Simulation summary

| Formula | Case | Functional | Remark | Onset energy of the oxygen K-edge NEXAFS spectrum at the 0.25 Mb level [eV] | Center of gravity of the O K-edge absorption from 528 to 548 eV [eV] | O K-edge XAS peak position (1st of 4 peaks) [eV] | Energy of the 2nd of 4 maxima in the oxygen K-edge X-ray absorption spectrum [eV] | Oxygen K-edge NEXAFS peak position (3rd peak out of 4) [eV] | Energy of the 4th of 4 peaks in the oxygen K-edge X-ray absorption spectrum [eV] |
|---|---|---|---|---|---|---|---|---|---|
| amorphous mixed oxide of indium, gallium and zinc in the atomic proportions 1:4:1 | O atom (of a hydroxyl; neighbours Zn at 1.90 Å (which has 4 O), Zn at 1.95 Å (4 O), Ga at 2.26 Å (5 O); H at 1.005 Å; 1.01 Å from the defect) at interstitial H (charge +1; as a hydroxyl; nearest metals Ga at 2.3 Å, Zn at 2.4 Å, Zn at 2.4 Å, Ga at 2.7 Å and Ga at 3.0 Å), spectral broadening 1 eV, measured ZnO peak used as the energy calibration standard | LAK with a full core hole on r²SCAN geometries | such values missed their lab check; a learned potential made the glass | 533.80 | 539.93 | 536.2 | 538.6 | 540.3 | 545.6 |